Simulation summary

1. Sc₂TeSe in P6̄m2, #187, uniaxial [0001] strain of +3%: r2SCAN a-axis length 3.908 angstrom, c 7.021 angstrom, ρ 5.301 g/cm^3, average distance from each atom to its closest neighbor 2.823 angstrom, minimum first-shell distance around Se 2.785 angstrom, maximum first-shell Se–neighbour separation r_max 2.785 angstrom
2. TaW₄ in R3̄m, #166, -1% isotropic strain within the (112̄0) plane: r2SCAN a-axis length 4.488 angstrom, c 13.69 angstrom, ρ 18.94 g/cm^3, average distance from each atom to its closest neighbor 2.719 angstrom, minimum first-shell distance around Ta 2.742 angstrom, maximum first-shell Ta–neighbour separation r_max 2.775 angstrom
3. In₄GaP₂Sb₃ in R3m, #160, +0.8% isotropic strain within the (0001) plane: r2SCAN a-axis length 4.426 angstrom, c 53.72 angstrom, ρ 5.226 g/cm^3, average distance from each atom to its closest neighbor 2.645 angstrom, minimum first-shell distance around P 2.557 angstrom, maximum first-shell P–neighbour separation r_max 2.661 angstrom
4. CsGaF4 in P4/mmm: HSE06 a-axis length 3.900 angstrom, ρ 4.634 g/cm^3
5. TaPtSe₃Te in Cm, #8, -1.2% isotropic strain within the (100) plane: r2SCAN+D3(BJ) a-axis length 14.12 angstrom, b lattice parameter 3.596 angstrom, c 6.079 angstrom, ρ 8.811 g/cm^3, average distance from each atom to its closest neighbor 2.540 angstrom, minimum first-shell distance around Ta 2.449 angstrom
6. In₃AlAs₂Sb₂ in P3m1, #156, uniaxial [0001] strain of +1%: r2SCAN a-axis length 4.380 angstrom, c 14.66 angstrom, ρ 5.214 g/cm^3, average distance from each atom to its closest neighbor 2.654 angstrom, minimum first-shell distance around Sb 2.766 angstrom, maximum first-shell Sb–neighbour separation r_max 2.849 angstrom
7. InAlN₂ in R3̄m, #166: r2SCAN a-axis length 3.076 angstrom, c 15.29 angstrom, ρ 6.753 g/cm^3, average distance from each atom to its closest neighbor 2.141 angstrom, minimum first-shell distance around N 2.091 angstrom, maximum first-shell N–neighbour separation r_max 2.289 angstrom
8. NbTa₃ in Immm, #71, external pressure of 8 GPa: r2SCAN a-axis length 3.264 angstrom, b lattice parameter 4.620 angstrom, c 9.206 angstrom, ρ 15.21 g/cm^3, average distance from each atom to its closest neighbor 2.797 angstrom, average nearest-neighbor distance at the 8-coordinate Ta site 2.831 angstrom
9. CdMg3S2Te2 in Pm, +0.75% biaxial strain in the (001) plane: r2SCAN a-axis length 7.522 angstrom, b lattice parameter 4.347 angstrom, c 7.460 angstrom, ρ 3.648 g/cm^3, average distance from each atom to its closest neighbor 2.551 angstrom, minimum first-shell distance around Te 2.730 angstrom
10. Cs2MoOBr5 in I4mm, +1.5% biaxial strain in the (001) plane: HSE06 a-axis length 7.853 angstrom, c 10.74 angstrom, ρ 3.898 g/cm^3, average distance from each atom to its closest neighbor 2.670 angstrom, minimum first-shell distance around Cs 3.868 angstrom, maximum first-shell Cs–neighbour separation r_max 4.012 angstrom
11. LaAuS₂ in Pnnm, #58: HSE06 a-axis length 6.335 angstrom, b lattice parameter 7.330 angstrom, c 4.447 angstrom, ρ 6.433 g/cm^3, average distance from each atom to its closest neighbor 2.466 angstrom
12. SiGe₃O₈ in P4̄, #81, -2.4% isotropic strain within the (001) plane: HSE06 a-axis length 4.938 angstrom, c 7.685 angstrom, ρ 3.314 g/cm^3, average distance from each atom to its closest neighbor 1.688 angstrom, minimum first-shell distance around Si 1.621 angstrom, maximum first-shell Si–neighbour separation r_max 1.621 angstrom